Q: What does r²SCAN give for NiSi9 (space group P-3m1)?
A: The formation energy from the elements is 0.0 eV per atom.

Q: What does r2SCAN+rVV10 give for ordered W0.5Mo0.5N2 (space group #59)?
A: The formation energy from the elements is -0.5 eV per atom.

Task: estimate the r2SCANh result for CuBi2Cs3S5 (space group #160).
Answer: formation energy from the elements -0.9 eV per atom

Q: What does r2SCAN+rVV10 give for Hg4Po3Te (space group P3121)?
A: The formation energy from the elements is -0.1 eV per atom.